Bi2ZnFeTe5 (space group P-1); r²SCAN+rVV10; calculated smallest direct gap 0.62 eV
Cs2AgInCl6 double perovskite (space group Fm-3m); HSEsol; magnetic moment per atom 0.00 μ_B/atom
Ru2Co15Lu2 (space group R-3m, #166), u: 6.1, double counting: fixed, kelvin: 600; PBEsol+DMFT at 600 K with U = 6.1 eV and a fixed double counting; relative DMFT spectral weight of the magnetic ions at the poorer gap edge (taken as 0 for no gap or a gap set by a wide band) 0.00 %
AgInS2 (space group Pna21); r2SCAN; bulk modulus 58 GPa; vs lab value: AgInS2 (chalcopyrite, I-42d): bulk modulus 54.1 GPa